Crystal & Symmetry & Case & Functional & Remark & Result \\
\hline
ordered In0.2Ga0.8P & No. 160 & under 0.5 GPa & GGA-PBEsol & - & hole conductivity effective mass (directional harmonic mean) 0.252 m0 \\
SnSi5C6 & No. 8 & +2.4% (001) biaxial strain, out-of-plane dimension fixed & GGA-PBE & - & hole conductivity effective mass (directional harmonic mean) 0.561 m0 \\
Sn3ZrS8 & No. 166 & -0.75% isotropic strain within the (0001) plane & GGA-PBEsol & - & hole conductivity effective mass (directional harmonic mean) 0.922 m0 \\
AlY2BN4 & No. 8 & under 10 GPa & r²SCAN & doubtful & hole conductivity effective mass (directional harmonic mean) 1.920 m0 \\
Al2GaP3 & No. 9 & +3.6% isotropic strain within the (010) plane & GGA-PBE & - & hole conductivity effective mass (directional harmonic mean) 0.285 m0; ΔE vs. the undeformed cell 27.61 meV per atom; average in-plane stress (tensile positive) 5.705 GPa \\
Mo2Se3Te & P3m1 & -1.5% biaxial strain in the (0001) plane & LDA (VWN) & - & hole conductivity effective mass (directional harmonic mean) 1.505 m0 \\
Sr2H3I & P-3m1 & -2% uniaxial strain along [1-100] & DFT-LDA & - & hole conductivity effective mass (directional harmonic mean) 0.263 m0; ΔE vs. the undeformed cell 1.584 meV per atom; uniaxial stress (+ tensile, − compressive) -1.291 GPa \\
ordered GaP0.75As0.25 & No. 8 & +3% uniaxial deformation along [010] & SCAN & - & hole conductivity effective mass (directional harmonic mean) 0.188 m0 \\